{"compound": "bare (0001) face of ruthenium", "system": "reaction [C5H14NSi]* + CoCp(CO)2 → C5H5* + [C5H14NSi]Co(CO)2* (CoCp(CO)2 = dicarbonyl(cyclopentadienyl)cobalt) at a full inhibitor layer of (dimethylamino)trimethylsilane (bound by SiMe3(NMe2) → SiC5H14N* + ½ H2; 1.9 per nm²), 1.57 nm² cell", "method": "r2SCAN+rVV10", "remark": "not checked against measurements", "reaction energy from the separated reactants to the adsorbed products [eV]": 0.10}
{"compound": "decomposition of surface-bound AlH2Br to surface-bound AlHBr and hydrogen adatom on Mo(110)", "method": "RPBE//rev-vdW-DF2", "remark": "this method puts whole depositions too far uphill; a bond is so stretched that an adsorbate may be little more than its pieces", "ΔE_rxn (species adsorbed separately) [eV]": 0.09}